Formula	Symmetry	Case	Method	Result
Be1 C1 N2	#119	-	DD-r2SCANH	theoretical smallest direct gap 6.711 eV
S5 Se3 Sn3 Ti1	#160	at the lattice parameters of ZrSn3S5Se3	HSE	theoretical smallest direct gap 0.921 eV
Li1 O4 Sc1 Zn2	#121	-	DD-RSH-CAM	theoretical smallest direct gap 6.250 eV
Fr1 H1 Pd1	#63	-	HSE	theoretical smallest direct gap 1.980 eV; hole mass (harmonic mean over directions) 1.529 m_e; shear modulus (Hill average) 5.18 GPa; Young's modulus (Hill average) 14.00 GPa; Poisson's ratio (Hill average) 0.352; longitudinal speed of sound in a polycrystal 1.879 km/s
Ag1 C4 In1 N4	#215	at 3 gigapascals	GGA-PBEsol	theoretical smallest direct gap 4.040 eV
ZnCdSn3O8	Cm	-	PBEsol+U	theoretical smallest direct gap 1.382 eV
La1 Na1 Se2	#164	-	WC	theoretical smallest direct gap 2.298 eV
O4 Si1 Zr1	#30	at the lattice parameters of TiSiO4	SCAN	theoretical smallest direct gap 5.033 eV